Calculated properties

Compound & Space group & Functional & Result \\
\hline
tetragonal Co-Zn-Ga compound Co$_{2}$ZnGa & I4/mmm, no. 139 & r2SCAN + SOC & μ$_{orb}$ of Co (spins ∥ c) 0.079 Bohr magnetons; orbital moment μ$_{L}$ of Co for spins parallel to the a axis 0.051 Bohr magnetons \\
Ca2Ir2GaAl & Ibam & DFT-r2SCAN & (ρλ)_max (worst transport axis) 45.4 ×10⁻¹⁶ Ω m² \\